Task: estimate the DFT (r2SCAN) result for CaF2 (Fm-3m, cubic) (at 8 GPa).
Answer: harmonic mean of the directional hole effective masses 1.851 mₑ

Task: estimate the PBE0@PBE result for CaC2-I (I4/mmm).
Answer: calculated electronic band gap 3.34 eV